Mn3O16P4Sn (Pm)
functional: r2SCAN
calculated gap between filled and empty bands at the mesh's k-points, which can be wider than the band gap (0 if under 0.1 eV): 0.00 eV

As2BGa4Sb3 (R3m)
functional: PET-MAD-S 1.6 (machine-learned potential)
formation energy: -0.1 eV/atom

As4Ge3 (P31c)
functional: LDA
remark: doubtful: it includes the strain energy of another functional's geometry
formation energy: 0.1 eV/atom

C2ScTa (P63/mmc)
functional: PET-OMat-S (machine-learned potential)
bulk modulus: 219 GPa

NbZn3 (Pm-3m), on the lattice of VZn3
functional: SevenNet-0 (machine-learned potential)
longitudinal speed of sound in a polycrystal: 5.577 km/s
transverse speed of sound in a polycrystal: 2.544 km/s
elastic Debye temperature: 353.5 K

CsF4Ga (I-4m2)
functional: SevenNet-l3i5 (machine-learned potential)
elastic constant C44: 3.16 GPa
Poisson's ratio (Hill average): 0.351
longitudinal speed of sound in a polycrystal: 2.297 km/s
transverse speed of sound in a polycrystal: 1.100 km/s
elastic Debye temperature: 132.0 K

ScTaO4 (I-4m2)
functional: vdW-DF2
formation energy: -3.5 eV/atom

Co4GeSi3 (P21), [001] axis strained uniaxially by +0.5%
functional: PBEsol
volume: 11 Å³/atom